Calculated properties

DFT-r2SCAN predicts that an interstitial N atom adjacent to an interstitial O atom in 4H-SiC (4H polytype, charge +1, on the C site with 4 Si at 1.89 Å) (remark: such values missed their lab check) has an initial-state ΔBE(C 1s) vs. defect-free crystal (single atom at r = 1.0 Å from defect center) of 3.09 eV, an initial-state ΔBE(C 1s) vs. defect-free crystal (single atom at r = 2.5 Å from defect center) of 1.25 eV, an initial-state contribution to the C 1s XPS binding-energy shift from the pristine crystal, averaged over 2 atoms 2.6 Å from the defect centre of 0.33 eV, an initial-state ΔBE(C 1s) vs. defect-free crystal (single atom at r = 3.1 Å from defect center) of 0.63 eV, an initial-state ΔBE(C 1s) vs. defect-free crystal (single atom at r = 3.2 Å from defect center) of 0.62 eV and an initial-state ΔBE(C 1s) vs. defect-free crystal (single atom at r = 3.3 Å from defect center) of 0.19 eV.

DFT-r2SCAN gives Sn on C's site next to interstitial H in C (space group Fd-3m) (charge +1) (remark: such values missed their lab check) an initial-state ΔBE(C 1s) vs. defect-free crystal (single atom at r = 0.5 Å from defect center) of 0.67 eV, an initial-state contribution to the C 1s XPS binding-energy shift from the pristine crystal, averaged over 2 atoms 1.6 Å from the defect centre of 1.59 eV, an initial-state ΔBE(C 1s) vs. defect-free crystal (single atom at r = 1.7 Å from defect center) of 1.58 eV, an initial-state contribution to the C 1s XPS binding-energy shift from the pristine crystal, averaged over 3 atoms 2.6 Å from the defect centre of 1.12 eV, an initial-state contribution to the C 1s XPS binding-energy shift from the pristine crystal, averaged over 3 atoms 2.8 Å from the defect centre of -0.37 eV and an initial-state C 1s BE shift vs. pristine bulk (one atom at 3.0 Å from the defect center, lower-valued of 2 distinct environments there) of 0.80 eV.